Sc₆Ru₃Zn₃BC₂ (#12); r2SCAN; Ru-site bond length averaged over the 2 nearest neighbours: 1.950 Å